1. K2NiC25N(PF6)F4 (space group P1): r2SCAN+rVV10 density 2.19 g/cm³, energy above competing phases 91 meV/atom, cohesive energy 6.34 eV/atom
2. Mo4O11 (space group Pc): r2SCAN+U density 4.11 g/cm³, energy above competing phases 27 meV/atom
3. Cs8AuTl3In8 (space group R-3c): r2SCAN+rVV10 density 5.38 g/cm³, energy above competing phases 32 meV/atom, cohesive energy 2.19 eV/atom
4. Nb3Mo2C (space group P2_1/m): r2SCAN density 8.84 g/cm³, energy above competing phases 44 meV/atom, cohesive energy 6.67 eV/atom, states at Fermi level 0.57 per eV per atom
5. Cs3Mn3GaAsF9 (space group C222): r2SCAN density 5.07 g/cm³, cohesive energy 4.08 eV/atom
6. Ti2VCN2 (space group I4/mmm): r2SCAN density 5.51 g/cm³, energy above competing phases 31 meV/atom, cohesive energy 6.67 eV/atom, states at Fermi level 0.32 per eV per atom
7. Th3BiSb3 (space group R3c): r2SCAN+rVV10 density 9.90 g/cm³, energy above competing phases 1 meV/atom, cohesive energy 5.28 eV/atom
8. LiMgP (space group P6_3mc): r2SCAN density 1.91 g/cm³, energy above competing phases 102 meV/atom, cohesive energy 3.03 eV/atom
9. Mg2HfV2O6 (space group Pnma): r2SCAN+U density 5.96 g/cm³, energy above competing phases 74 meV/atom
10. CoSn2O6 (space group P-3m1): r2SCAN+U+rVV10 density 6.08 g/cm³, energy above competing phases 306 meV/atom
11. SrMnSiO5 (space group P6_3/mmc): r2SCAN+U density 4.59 g/cm³
12. ZnCoO2 (space group Pna2_1): r2SCAN+U density 5.45 g/cm³, energy above competing phases 5 meV/atom
13. Tm3Rh8Sb4 (space group Fm-3m): r2SCAN density 11.39 g/cm³, energy above competing phases 25 meV/atom, states at Fermi level 0.54 per eV per atom
14. Ge3N4 (space group I-43d): r2SCAN density 5.77 g/cm³, cohesive energy 4.50 eV/atom [measured: Ge3N4 (rhombohedral, R-3): density 5.25 g/cm³ (pycnometry)]
15. SrC2 (space group Pmna): r2SCAN density 3.62 g/cm³, cohesive energy 5.63 eV/atom [measured: SrC2 (I4/mmm): density 3.19 g/cm³ (pycnometry)]
16. YAu4P2F (space group P1): r2SCAN+rVV10 density 10.96 g/cm³, energy above competing phases 120 meV/atom, cohesive energy 4.44 eV/atom, states at Fermi level 0.19 per eV per atom